When M-type HoTaO4 is calculated with r²SCAN shifted to the HSE06 gap (remark: 4f levels left out), the direct absorption edge (α = 1 μm⁻¹) is 6.03 eV, the computed absorption threshold measured from the band-gap energy is 0.28 eV, the direct absorption edge (α = 10 μm⁻¹) is 6.27 eV, the linear absorption coefficient (direct transitions, 589 nm) is 0.00 per μm and the theoretical maximum power conversion efficiency of a 0.5 μm thick solar cell from direct absorption is 0.0 %.
When tetragonal Zn2PdO4 (space group P4_122, tetragonal) is calculated with r²SCAN shifted to the HSE06 gap, the direct absorption edge (α = 1 μm⁻¹) is 3.01 eV, the computed absorption threshold measured from the band-gap energy is 0.12 eV, the direct absorption edge (α = 10 μm⁻¹) is 3.31 eV, the linear absorption coefficient (direct transitions, 589 nm) is 0.00 per μm and the theoretical maximum power conversion efficiency of a 0.5 μm thick solar cell from direct absorption is 4.2 %.